Computed values

BP(110) grown on DyNiSb(110)
functional: r2SCAN+rVV10
work of separation: 2.10 J/m²
shortest distance across: 2.16 Å
interface dipole: 1.80 eV

substitutional O on the As site at the Pd(001)/GaAs(001) interface, 1.56×10¹⁴ per cm²
functional: DFT (r2SCAN)
remark: an idealized interface; this method failed its lab check on Si and Ge
energy relative to the main interface site (in place of As, in the interior of GaAs): 1.51 eV
energy relative to the main interface site (in place of As, in the eighth atomic layer of GaAs): 1.42 eV
energy relative to the main interface site (in place of As, in the fourth atomic layer of GaAs): 0.89 eV
energy relative to the main interface site (in place of As, in the second atomic layer of GaAs): 0.00 eV

interface between crystalline Ni and amorphous HfSiO4, interfacial oxygen 7 nm⁻²
functional: DFT (r2SCAN)
remark: a learned potential made the glass
work function of the parted electrode: 6.357 eV
unrelaxed work of separation: 1.359 J/m²

Mo(110) on top of anatase-structured TiO2(101)
functional: r2SCAN+rVV10
remark: this method failed a lab check: a work of adhesion's change between two substrates
work of separation: 1.83 J/m²
work of adhesion (at most twice the metal's surface energy): 1.83 J/m²
contact angle: 117 degrees

Sb(0001) on top of rutile-structured GeO2(110)
functional: r2SCAN+rVV10
remark: this method failed a lab check: a work of adhesion's change between two substrates
work of separation: 0.44 J/m²
work of adhesion (at most twice the metal's surface energy): 0.44 J/m²
contact angle: 63 degrees

4H-SiC–amorphous SiO1.22N0.52 interface
functional: DFT (r2SCAN)
remark: a learned potential made the glass
insulator density: 2.412 g/cm³
insulator's optical permittivity: 2.592

YAg(110) grown on tetragonal GeO2(110)
functional: r2SCAN+rVV10
remark: this method failed a lab check: work of separation
work of separation: 2.64 J/m²

Ge(001) covered by Y3Si5
functional: r2SCAN with HSE06 band edges
electron barrier: 0.37 eV
hole barrier: 0.28 eV

Pnma CoB(110) on R-3m PtCoO2(01-12)
functional: r2SCAN+rVV10
work of separation: 2.66 J/m²
shortest distance across: 1.48 Å
contact potential: 0.27 eV

Pb in place of Ge or Si at the interface of Si0.75Ge0.25 on Si(110), 1.19×10¹⁴ per cm²
functional: DFT (r2SCAN)
remark: the alloy is an ordered stand-in
energy relative to the main interface site (in place of Ge, in the interior of Si0.75Ge0.25): 0.06 eV
energy relative to the main interface site (in place of Si, in the interior of Si0.75Ge0.25): 0.03 eV

Ru2Si(100) grown on In2S3(001)
functional: r2SCAN+rVV10
remark: this method failed a lab check: work of separation
work of separation: 2.56 J/m²

CoSn2(110) on Y2SiO5(20-1)
functional: r2SCAN+rVV10 with HSE06 band edges
remark: this method failed a lab check: a barrier's change between two metals on one substrate
electron barrier: 2.27 eV
hole barrier: 4.29 eV

Bi in Rh at 450 K
functional: DFT (r2SCAN)
free energy of segregation to grain boundaries: -0.908 eV
segregation energy at the deepest site: -1.221 eV
volume added per dissolved atom: 8.925 Å³

interface between Bi3Zr and amorphous HfO2
functional: r2SCAN with HSE06 band edges
remark: a learned potential made the glass; doubtful
hole barrier: 4.043 eV

AlAs(110) covered by ScRh
functional: DFT (r2SCAN)
interface energy: 0.59 J/m²

CuGaS2(110) grown on Si3Ge(112) [diamond structure (110)]
functional: r2SCAN+rVV10 with dielectric-dependent hybrid r2SCAN band edges
remark: not checked against measurements
valence offset (film less substrate): -0.89 eV
conduction offset (film less substrate): 0.60 eV